Simulation summary

Calculations on La4BaSi3O13 in P6_3 (temperature: 300) with hybrid DFT (HSE06) yield a HSE06 lattice thermal conductivity along the most conductive direction at 300 K of 1.48 W/m-K, an average isotopically pure lattice thermal conductivity at 300 K (BTE, HSE06) of 1.47 W/m-K, a 4-phonon scattering normalised by total scattering for heat-transporting modes at 300 K (phonon Boltzmann equation, HSE06 hybrid DFT) of 20.1 %, a mean free path above which phonons carry half of the heat at 300 K (Boltzmann transport, HSE06) of 18.8 nm, an a-axis lattice thermal conductivity at 300 K (BTE, HSE06) of 1.45 W/m-K and a b-axis lattice thermal conductivity at 300 K (HSE06, phonon BTE) of 1.45 W/m-K. Calculations on La3Ga5HfO14 in P321 (temperature: 300) with hybrid DFT (HSE06) yield a HSE06 lattice thermal conductivity along the most conductive direction at 300 K of 1.20 W/m-K, an average isotopically pure lattice thermal conductivity at 300 K (BTE, HSE06) of 1.03 W/m-K, a 4-phonon scattering normalised by total scattering for heat-transporting modes at 300 K (phonon Boltzmann equation, HSE06 hybrid DFT) of 20.1 %, a mean free path above which phonons carry half of the heat at 300 K (Boltzmann transport, HSE06) of 1.0 nm, an a-axis lattice thermal conductivity at 300 K (BTE, HSE06) of 0.94 W/m-K and a b-axis lattice thermal conductivity at 300 K (HSE06, phonon BTE) of 0.94 W/m-K.